Calculated properties

According to RPBE on rescaled rev-vdW-DF2 geometries, tin substituting for a single silicon atom 0.6 Å beneath the nickel-terminated (100) surface of delta-Ni₂Si (axes b < a < c, Sn relaxes off the site) (remark: the same calculation in rev-vdW-DF2 missed its lab check on pure metals) has a segregation energy (from the like site 3.5 Å deep, negative if this site is favored) of -1.29 eV.
According to scalar-relativistic r2SCAN, the Sr–Sb pair (neutral atoms, isolated) (lowest electronic state found, relative to the separate atoms) (remark: not checked against measurements) has an interaction energy (2.2 Å apart) of 1.883 eV, an interaction energy (2.4 Å apart) of 0.176 eV, an interaction energy (2.6 Å apart) of -0.755 eV and an interaction energy (2.8 Å apart) of -1.224 eV.
At the PBEsol on rescaled r2SCAN geometries level, interstitial carbon diffusion in Pd [Fm-3m] (remark: the same calculation in r2SCAN missed its lab check on diffusivities; run without spin, though r2SCAN would give the crystal moments) shows a migration barrier for diffusion in three dimensions (without zero-point energy) of 1.37 eV and a migration barrier for diffusion in three dimensions (with zero-point energy from r2SCAN) of 1.36 eV.
At the HSE06//r2SCAN+rVV10 level, the removal of one surface atom as AlF3(g) on HF-exposed fluorinated α-Al₂O₃(0001) (starting surface 15.3 bridging F/nm², HF uptake 5.8 per nm²) (1.37 nm² cell) (remark: not checked against measurements; a rebuilt layer, which a real surface needn't reach; an upper bound) shows a removal energy (at the easiest site found, with any ligands taken from the surface) of 2.62 eV.
At the HSE06 level, C(O)-As(Si) in quartz (SiO₂) [P3₂21] (charge 0, spin 1/2, about C1 symmetry, nucleus: O with 2 Si at 1.60 to 1.61 Å, 2.87 Å from the atom with the most spin) shows a principal ¹⁷O hyperfine value (smallest in size) of -0.67 MHz, a principal ¹⁷O hyperfine value (middle in size) of -0.72 MHz, a principal ¹⁷O hyperfine value (largest in size) of -10.6 MHz and a core-polarization part of the isotropic ¹⁷O hyperfine coupling of 2.48 MHz.
At the r2SCAN ΔSCF level, an added O atom (bonded to 5 Ti at 2.12 to 2.22 Å; in the electrode's outer plane) at O on N's site (in the electrode's outer plane) in a stack of TiN(001)/monoclinic HfO₂(010)/TiN(001) capacitor (remark: atoms' shifts narrowly missed their lab check; one small model of the interface; the stack has a lower, rebuilt form; the shift's zero is unsure by a few tenths of an eV) shows a core-level O 1s binding-energy shift (relative to the mean line 3 to 5.5 Å from the metal in the monoclinic HfO2(010) without the defect) of -0.48 eV.
At the ωB97X-D3(BJ) level, gaseous SiH2(SMe2) (name: (dimethyl sulfide)dihydridosilicon) shows a Hirshfeld charge on the Si atom of -0.09 e, a Hirshfeld charge on each lone H on the central Si of -0.12 e and a Hirshfeld charge on the dimethyl sulfide ligand of 0.32 e.
At the ωB97M-V/C-PCM//B3LYP-D4 level, the aqueous cleavage of the Si-N bond of Si(NHSiH3)(OSiH3)(OH)-NHSiH3 (a cluster model of silicon oxynitride) by HF (3 further explicit waters, etchant at 1 mol/L, an alternative to the lowest path found, associative path) (remark: this method missed its lab check; ωB97M-V's Si-N barriers are far below those from measured etch rates) shows a Gibbs energy barrier at 25 °C (largest rise from the reactants or any minimum reached first) of 57.5 kJ/mol.
At the scalar-relativistic PBE0 level, the C–K pair (neutral atoms, isolated) (lowest electronic state found, head-on collision, by centre-of-mass energy) (remark: not checked against measurements) shows a distance of closest approach (at 1000 eV) of 0.3173 Å and a distance of closest approach (at 3000 eV) of 0.1882 Å.
At the rev-vdW-DF2//r2SCAN+rVV10 level, the reaction [S]* + Zr(NMe2)4 → NMe2* + [S]Zr(NMe2)3* (Zr(NMe2)4 = tetrakis(dimethylamido)zirconium) at a full inhibitor layer of butanethiol (bound by BuSH → C4H9* + S* + ½ H2; 2.7 per nm²) on bare W(110) (1.48 nm² cell) (remark: not checked against measurements; from a constrained structure, not a true saddle) shows a transition-state energy (relative to the separated reactants) of 0.44 eV and an activation barrier (from the adsorbed state) of 0.96 eV.
According to r2SCAN+rVV10, perovskite-type SrTiO₃ in which zirconium replaces 4 of the titanium atoms in 8 formula units (one quasi-random cell, stress-free, space group Cc, pseudocubic axes a ≤ b ≤ c) (remark: not checked against measurements) has a lattice constant a of 3.983 Å, a lattice constant b of 4.018 Å, a lattice constant c of 4.018 Å, a volume per formula unit of 64.32 Å³, a mean bond angle at the anions that join octahedra of 163.0 degrees and a largest deviation of a cell angle from 90° of 0.1 degrees.
At the transition-state theory on optB88-vdW//r2SCAN+rVV10 level, MoO2Br2 adsorbed on a full inhibitor layer of butanethiol (bound by BuSH → C4H9S* + ½ H2; 5.6 per nm²), less one molecule per cell, on bare TiN(100) (1.78 nm² cell) (remark: not checked against measurements; it binds more strongly between the inhibitors; its electronic state is in doubt; rates may be too high at low temperature; the reference layer relaxed to a lower form; with estimated vibrations) shows a log10 of the rate constant of molecular desorption in s⁻¹ (250 °C) of 12.8.